Computed values

[PBEsol] TiMnAg6 (P4/mmm): net magnetic moment μ = 0.8 μB per atom
[SCAN] AlGaInP3 (I4mm), on the lattice of InGaAlAs3: mean density of states in a window of roughly ±0.2 eV centred on EF = 0.311 states/eV per atom
[r2SCAN] Co3WSi5 (I-4m2), -0.8% biaxial strain in the (001) plane: volume per atom = 13 Å3/atom
[PBEsol] Y2ScInN4 (Cmmm): harmonic average of the effective mass of holes over crystal directions = 0.365 m₀, shear modulus (VRH average) = 116.5 GPa, modulus of elasticity (Hill average) = 286.6 GPa, Poisson's ratio (Voigt–Reuss–Hill average) = 0.230, polycrystalline P-wave velocity = 7.322 km/s
[rSCAN] AlRuCrHf (F-43m), +2.4% biaxial strain in the (111) plane, other dimensions held: net magnetic moment μ = 0.8 μB per atom
[PBEsol] gamma′-AlNi3 (Pm-3m), +2% biaxial strain in the (001) plane: ρ_calc = 7.636 g/cm^3, mean distance to the closest neighbouring atom = 2.482 Å, shortest Al nearest-neighbour distance = 2.482 Å, maximum distance from Al to its first-shell neighbors = 2.538 Å, relative change in the (001) interplanar spacing = -2.603 % [lab value: unstrained AlNi3 (Pm-3m): density = 7.5 g/cm³]
[DSH] C4H11NO2Te (Pmn21): calculated bandgap = 6.5 eV
[TASK] CoTaSi (F-43m): median energy of optical excitations = 3.739 eV
[HSE06] AlPb4Ca5 (P4/mmm), at 1 GPa: mean density of states in a window of roughly ±0.2 eV centred on EF = 0.318 states/eV per atom
[r2SCAN] FeZrS2 (Pmma) (remark: not the ground state): volume per atom = 17 Å3/atom
[WC] ZrCuP2 (P4/nmm): mean density of states in a window of roughly ±0.2 eV centred on EF = 0.332 states/eV per atom
[WC] WCoPb2O6 (C2/m): mean density of states in a window of roughly ±0.2 eV centred on EF = 0.483 states/eV per atom, DOS spin polarization near EF = -99.99 %, max. atomic spin moment ms = 2.573 Bohr magnetons
[PBEsol+DMFT] Ti4MnMoNi2 (P4/mmm): calculated bandgap = 0.0 eV
[PET-OMat-S (machine-learned potential)] Cu2Fe3Ir3 (Cmmm): bulk modulus B = 188 GPa
[PBE0@PBE] Mo4SeTe7 (P3m1), -3.6% biaxial strain in the (0001) plane: calculated bandgap = 1.6 eV
[BEEF-vdW] SnAu2Sc (R-3m): calculated bandgap = 0.0 eV
[PET-OMat-S (machine-learned potential)] PbRhTiLi (F-43m): formation energy from the elements = -0.4 eV atom⁻¹
[PBEsol] OsIn2 (Fddd): mean distance to the closest neighbouring atom = 2.786 Å, lattice constant a = 5.162 Å, cell length b = 8.840 Å, cell length c = 9.497 Å, mean distance d_avg of the 10 nearest atoms from the In site = 2.903 Å
[PBEsol] ZnSn2PbSe4 (P2/m): formation energy from the elements = -0.4 eV atom⁻¹
[SevenNet-l3i5 (machine-learned potential)] PdNi4Ag (F-43m): volume per atom = 13 Å3/atom
[PBEsol] CuBaSi (P63/mmc): volume per atom = 24 Å3/atom
[r2SCAN+rVV10] CoCu4Ag4 (I4/mmm) (remark: not the ground state): calculated bandgap = 0.0 eV
[SOGGA11] Pt2CoPdNi4Si4 (Amm2), -1% biaxial strain in the (001) plane: calculated bandgap = 0.0 eV
[r2SCAN] CuAg (P21/m), -0.75% uniaxial strain along [001]: volume per atom = 14 Å3/atom